DFT results

Within r²SCAN, Ni₄AuSe₈ (nickel gold selenide) (F-43m) is found to have a wavelength (dip in reflectance) of 390 nm and a reflectance (dip in reflectance) of 41 %.
LaMgCuGa2 (I-4m2) was studied in r²SCAN, where its wavelength (dip in reflectance) equals 520 nm and its reflectance (dip in reflectance) equals 48 %.
Within r²SCAN, ordered MnCoNiIn₀.₅Ga₀.₅ (P-4m2) is found to have a wavelength (dip in reflectance) of 470 nm and a reflectance (dip in reflectance) of 39 %.
Within r²SCAN, Sc₃Mg₃PtSi₂ (scandium magnesium platinum silicide) (P-62m) is found to have a wavelength (dip in reflectance) of 600 nm and a reflectance (dip in reflectance) of 44 %.